{"compound": "thermal ALD of HfSi on Si-terminated HfSi(210) (axes b < c < a) from Hf(CH3)2Cp2, then SiH4", "system": "doses: 10 Pa for 2 s then 100 Pa for 10 s, with 5 s purges", "method": "a mean-field microkinetic model on r²SCAN+rVV10//rev-vdW-DF2 (worse than guessing on published processes)", "remark": "this model missed its lab check; the model has no sink for the precursor's carbon, so any that stays limits growth; no growth of HfSi, with solid SiC favoured; that may be false, as this functional puts deposition too far uphill", "net Hf GPC at 400 °C [atoms/nm²]": 0.00, "net Si GPC at 400 °C [atoms/nm²]": 0.00}